Computed values

compound, symmetry, theory, result
C28H26N4S4, "P-1, #2", r2SCAN+rVV10, number of 3p electrons per sulfur atom in filled states 3.7; occupied S 3p band center relative to the valence band maximum -4.12 eV
Sr2InReN4, P-1, r2SCAN meta-GGA, number of 2p electrons per nitrogen atom in filled states 4.2; occupied N 2p band center relative to the valence band maximum -2.98 eV